revPBE predicts that ScNbO2 [R-3m] has a DOS within ~0.2 eV of EF of 0.354 states/eV per atom and a mean magnitude of the group velocity on the Fermi surface of 5.703 10⁵ m/s. In experiments on unstrained WS2 (P63/mmc), the smallest direct gap is 2.0 eV (300 K, A exciton transition energy, exciton binding not added). GFN1-xTB (tight binding) gives WS2 (tungsten disulfide) [P63/mmc] (+1.5% strain along the [1-100] axis, no transverse cell relaxation) a computed lowest direct bandgap of 2.026 eV. rSCAN predicts that SiSn [P63/mmc] has a computed lowest direct bandgap of 0.542 eV. RPBE gives BaSrIn4Bi4 [P-3m1] (remark: doubtful: it includes the strain energy of another functional's geometry) an E_form of -0.41 eV atom⁻¹. SevenNet-l3i5 (machine-learned potential) gives NiAl6 [R-3m] ((0001) plane strained biaxially by -1.2%) a V/N of 15.1 Å^3/atom. PBEsol predicts that ScGaN2 [P3m1] (pressurized to 5 GPa) has a C13 of 141.3 GPa, a C33 of 197.3 GPa, a C44 of 53.69 GPa, a ν (Hill average) of 0.356, a longitudinal sound velocity vl (polycrystalline) of 7.234 km/s and a transverse wave speed cT in a polycrystalline solid of 3.421 km/s. PBE predicts that Rb2FCl [Pma2] (-1.5% axial strain in the [100] direction) has a V/N of 32.8 Å^3/atom. MACE-MPA-0 (machine-learned potential) predicts that TaW2Cr2 [I4/mmm] has an E_form of 0.05 eV atom⁻¹. PBEsol predicts that MgZn3O4 [P3m1] (remark: doubtful) has a mean electronic dielectric constant ε∞ of 4.529 and a directionally averaged long-wavelength refractive index of 2.128. PBE+D4 predicts that InBP2 [P-4m2] (+3% biaxial strain in the (001) plane) has a V/N of 18.2 Å^3/atom. PBEsol predicts that Mo2GeSi3 [Amm2] (+1.6% strain along the [100] axis, no transverse cell relaxation) has a DOS within ~0.2 eV of EF of 0.097 states/eV per atom, a strain energy Es of 4.589 meV/atom and a uniaxial stress σ (positive in tension) of 6.742 GPa. PBE gives TiGeO4 [Cmmm] ((100) plane strained biaxially by -2%) a first-shell Ti bond distance (max.) of 1.969 Å and a strain perpendicular to the (100) plane of 0.795 %.